DFT results

r2SCAN predicts that PtPd4Ba [Cmmm] has an electronic DOS at the Fermi energy of 0.84 per eV per atom.